## clean Ru(0001) surface, reaction Hf(NMe2)4 → Hf(NMe2)3* + NMe2* (Hf(NMe2)4 = tetrakis(dimethylamido)hafnium) at a full inhibitor layer of chlorotrimethylsilane (bound by SiMe3Cl → SiC3H8Cl* + ½ H2; 1.9 per nm²), slab cell with a surface area of 1.57 nm²
r2SCAN+rVV10 results
remark: not checked against measurements; an unconfirmed saddle; other bonds change too; the inhibitors move aside, over an unknown barrier
transition-state energy (relative to the separated reactants): -1.77 eV
shift of the transition-state energy by the inhibitor (inhibited less uninhibited surface, each at its best site): 1.43 eV

## clean (100)-oriented TiN surface, reaction Ru(EtCp)2 → C14H17Ru* + H* (by C-H scission, on the surface's metal atoms; Ru(EtCp)2 = bis(ethylcyclopentadienyl)ruthenium) at a full inhibitor layer of butylamine (bound by BuNH2 → C4H10N* + ½ H2; 5.6 per nm²), slab cell with a surface area of 1.78 nm²
optB88-vdW//r2SCAN+rVV10 results
remark: not checked against measurements; a higher saddle may lie on the way; from a constrained structure, not a true saddle; other bonds change too
transition-state energy (relative to the separated reactants): 2.35 eV
shift of the transition-state energy by the inhibitor (inhibited less uninhibited surface, each at its best site): 2.14 eV

## clean W(110) surface, reaction MoOCl4 → MoOCl3* + Cl* at a full inhibitor layer of acetic acid (bound by AcOH → C2H3O2* + ½ H2; 7.4 per nm²), slab cell with a surface area of 1.48 nm²
rev-vdW-DF2//r2SCAN+rVV10 results
remark: not checked against measurements; the inhibitors move aside, over an unknown barrier; the top may be a constrained point on the way into the layer
transition-state energy (relative to the separated reactants): 0.88 eV

## amorphous SiO2 film surface with an areal OH density of 4.1/nm², reaction O-H* + Hf(OtBu)4 → O-Hf(OtBu)3* + tBuOH (Hf(OtBu)4 = tetrakis(tert-butoxo)hafnium) at a full inhibitor layer of butylphosphonic acid (bound by BuPO3H2 + OH* → PC4H10O3* + H2O; 3.4 per nm²), slab cell with a surface area of 1.45 nm²
HSE06-D3(BJ)//r2SCAN+rVV10 results
remark: not checked against measurements; from a constrained structure, not a true saddle; one patch of a glass that a learned potential made; other bonds change too; the slab has a lower form
transition-state energy (relative to the separated reactants): 6.41 eV

## clean Mo(110) surface, reaction Mo(CO)6 → Mo(CO)5* + CO* at a full inhibitor layer of C6H6 (bound by C6H6 → C6H5* + ½ H2; 2.6 per nm²), slab cell with a surface area of 1.54 nm²
optB88-vdW//r2SCAN+rVV10 results
remark: not checked against measurements; the inhibitors move aside, over an unknown barrier; the top may be a constrained point on the way into the layer
transition-state energy (relative to the separated reactants): 0.09 eV
shift of the transition-state energy by the inhibitor (inhibited less uninhibited surface, each at its best site): 4.40 eV

## amorphous HfO2 slab with a surface OH density of 6.7 nm⁻² after a single ligand exchange between Ru(EtCp)2 and O-H* giving O-Ru(EtCp)* and HEtCp, reaction Ru(EtCp)* + H2 → RuH* + EtCpH, slab cell with a surface area of 1.19 nm²
ωB97M-V//r2SCAN+rVV10 results
remark: not checked against measurements; from a constrained structure, not a true saddle; one patch of a glass that a learned potential made
transition-state energy (relative to the separated reactants): 1.18 eV

## non-crystalline InGaZnO4, reaction Ga-O + H2 → Ga-H + H-O of one molecule with one Ga-O bond, at one 2.13 Å bond picked for a low transition state, with the attacked Ga bonded to 5 O, and the leaving O to 2 Zn, 1 In and 1 Ga at angles of 93°, 121° and 129° to the bond
r2SCAN+rVV10 results
remark: barely checked against measurements; a learned potential made the glass; probably about 0.2 eV too low, to judge by coupled cluster on molecules; the search is unsure in glasses with a metal; reducing the cations instead may be far more favourable
transition-state energy (relative to the free gas and the empty glass): 1.00 eV
activation barrier (from the molecule's lowest state beside the bond): 0.49 eV

## amorphous Si3N4 with surface densities of 4.3 NH2 and 4.3 NH per nm², reaction [C5H7O2]* + MoO2Br2 → Br* + [C5H7O2]MoO2Br at a full inhibitor layer of acetylacetone (enol) (bound by Hacac + NH2* → C5H7O2* + NH3; 3.4 per nm²), slab cell with a surface area of 1.16 nm²
HSE06-D3(BJ)//r2SCAN+rVV10 results
remark: not checked against measurements; a higher saddle may lie on the way; its edge-sharing tetrahedra may be unusually reactive; one patch of a glass that a learned potential made; the slab has a lower form
transition-state energy (relative to the separated reactants): 2.59 eV
activation barrier (from the adsorbed state): 3.61 eV

## amorphous Al2O3 with 7.2 OH per nm², reaction O-H* + Hf(NMe2)4 → O-Hf(NMe2)3* + HNMe2 (Hf(NMe2)4 = tetrakis(dimethylamido)hafnium) at a full inhibitor layer of butylphosphonic acid (bound by BuPO3H2 + OH* → PC4H10O3* + H2O; 5.4 per nm²), less one molecule per cell,, 1.11 nm² cell
rev-vdW-DF2//r2SCAN+rVV10 results
remark: not checked against measurements; from a constrained structure, not a true saddle; one patch of a glass that a learned potential made; the reference layer relaxed to a lower form; the slab has a lower form
transition-state energy (relative to the separated reactants): 5.43 eV
activation barrier (from the adsorbed state): 6.22 eV

## phosphosilicate glass with one P to eight Si (modelled as Si32P4O74), reaction P=O + HF → P(F)-OH of one molecule with one P=O bond, at one 1.45 Å bond picked as typical, with the attacked P bonded to O at 1.45, O at 1.57, O at 1.57 and O at 1.58 Å, and the double bond's O to 1 P
r2SCAN+rVV10 results
remark: barely checked against measurements; the glass is a bond-switching model; probably about 0.2 eV too low, to judge by coupled cluster on molecules
transition-state energy (relative to the free gas and the empty glass): 0.48 eV
activation barrier (from the molecule's lowest state beside the bond): 1.28 eV

## bare Cu(111), reaction Ru(dmbd)(CO)3 → Ru(dmbd)(CO)2* + CO* (Ru(dmbd)(CO)3 = tricarbonyl(2,3-dimethylbutadiene)ruthenium) at a full inhibitor layer of acetic acid (bound by AcOH → C2H3O2* + ½ H2; 6.7 per nm²), less one molecule per cell,, 1.48 nm² cell
optB88-vdW//r2SCAN+rVV10 results
remark: not checked against measurements; a higher saddle may lie on the way; a surface atom is drawn up, over an unknown barrier; an unconfirmed saddle
transition-state energy (relative to the separated reactants): 1.41 eV
activation barrier (from the adsorbed state): 2.19 eV

## amorphous AlN, reaction Al-N + NH3 → Al-NH2 + H-N of one molecule with one Al-N bond, at one 1.9 Å bond picked as typical, with the attacked Al bonded to 4 N, and the leaving N to 4 Al at angles of 112°, 116° and 121° to the bond
rev-vdW-DF2 on r2SCAN+rVV10 geometries results
remark: barely checked against measurements; a learned potential made the glass; other bonds change too; probably about 0.2 eV too low, to judge by coupled cluster on molecules; the search is unsure in glasses with a metal; the attacked bond doesn't fully break
transition-state energy (relative to the free gas and the empty glass): 4.16 eV

## disordered RuO2 layer on Ru(0001), with 3.8 OH per nm² (a model of ruthenium's native oxide), reaction MoCl5 → MoCl4* + Cl* at a full inhibitor layer of (dimethylamino)trimethylsilane (bound by SiMe3(NMe2) + H* → SiC3H9* + C2H7N; 2.5 per nm²), less one molecule per cell,, slab cell with a surface area of 1.57 nm²
rev-vdW-DF2//r2SCAN+rVV10 results
remark: not checked against measurements; its electronic state is in doubt; one patch of a glass that a learned potential made
transition-state energy (relative to the separated reactants): -1.30 eV
activation barrier (from the adsorbed state): 0.24 eV
shift of the transition-state energy by the inhibitor (inhibited less uninhibited surface, each at its best site): 0.45 eV
reaction energy (from the separated reactants to the adsorbed products): -1.27 eV

## (111) surface of silicon with one H atop every top-layer Si atom, etch step (*Si)GeCl3 + Cl(g) → *Si• + GeCl4(g) (Cl• breaking the last Ge-Si back bond, from the Ge side), A = 1.15 nm² per surface cell
HSE06-D3(BJ)//r2SCAN+rVV10 with a CCSD(T) cluster correction results
remark: this method missed its lab check on barriers; semilocal DFT tends to lower or remove radicals' barriers; the saddle covers only a later part of the step; without the halogen atom's spin-orbit coupling
transition-state energy (relative to the separated reactants): -0.18 eV

## hydroxylated m-ZrO2(-111) surface (4.5 bridging OH/nm²), reaction [C4H9S]* + Ru(EtCp)2 → EtCp* + [C4H9S]Ru(EtCp)* (Ru(EtCp)2 = bis(ethylcyclopentadienyl)ruthenium) at a full inhibitor layer of butanethiol (bound by BuSH + OH* → C4H9S* + H2O; 3.0 per nm²), less one molecule per cell,, slab cell with a surface area of 1.33 nm²
r2SCAN+rVV10 results
remark: not checked against measurements; from a constrained structure, not a true saddle
transition-state energy (relative to the separated reactants): 1.08 eV
activation barrier (from the adsorbed state): 2.14 eV